Task: estimate the r²SCAN on HSE06 geometries result for a Sc-for-Ga substitution adjacent to a vacancy on the Ga sublattice (Sc_{Ga}–V_{Ga}) in wurtzite gallium nitride (charge -1, spin 1, about Cs symmetry, nucleus: N with 2 Ga at 1.85 Å and 1 Sc at 1.97 Å, 3.4 Å from the atom with the most spin) (remark: in a test radical the isotropic part was over 25% off the all-electron value).
Answer: isotropic ¹⁴N hyperfine coupling a 5.62 MHz and axial ¹⁴N hyperfine coupling b (A∥ = a + 2b) 2.57 MHz

Q: What does DD-PBE0 on HSE06 geometries give for Be on B's site next to Be on B's site in BN (space group F-43m) (charge -1, spin 1/2, about C2v symmetry, nucleus: N with 4 B at 1.56 to 1.58 Å, 5.11 Å from the atom with the most spin, mean of 2 alike)?
A: The isotropic ¹⁴N hyperfine coupling a is 1.65 MHz, the axial ¹⁴N hyperfine coupling b (A∥ = a + 2b) is 1.15 MHz, the quadrupole coupling eQVzz/h of ¹⁴N is 0.06 MHz and the net spin on the atom (in its Voronoi cell) is 0.017 electrons.

Q: What does PBEsol on HSE06 geometries give for Hf on Al's site next to Y on Al's site in wurtzite AlN (space group P63mc) (charge -1, spin 1, about Cs symmetry, nucleus: N with 3 Al at 1.86 to 1.88 Å, 1 Hf at 2.12 Å and 1 Y at 2.97 Å, 2.12 Å from the atom with the most spin)?
A: The isotropic ¹⁴N hyperfine coupling a is 3.47 MHz, the axial ¹⁴N hyperfine coupling b (A∥ = a + 2b) is -0.69 MHz, the quadrupole coupling eQVzz/h of ¹⁴N is -0.94 MHz and the net spin on the atom (in its Voronoi cell) is 0.092 electrons.

Q: What does r²SCAN on HSE06 geometries give for a Hg-for-Si substitution (Hg_{Si}) in β-silicon nitride (space group P63/m) (charge -1, spin 1/2, about Cs symmetry, nucleus: N with 2 Si at 1.68 to 1.69 Å and 1 Hg at 2.16 Å, with the most spin) (remark: in a test radical the isotropic part was over 25% off the all-electron value)?
A: The isotropic ¹⁴N hyperfine coupling a is 39.9 MHz and the axial ¹⁴N hyperfine coupling b (A∥ = a + 2b) is 22.1 MHz.

Q: What does r²SCAN on HSE06 geometries give for a vanadium-for-Si substitution in sinoite (disilicon dinitride oxide) (charge -1, spin 1, about C1 symmetry, nucleus: N with 2 Si at 1.67 Å and 1 V at 1.95 Å, 1.95 Å from the atom with the most spin) (remark: in a test radical the isotropic part was over 25% off the all-electron value)?
A: The isotropic ¹⁴N hyperfine coupling a is -3.10 MHz and the axial ¹⁴N hyperfine coupling b (A∥ = a + 2b) is 0.18 MHz.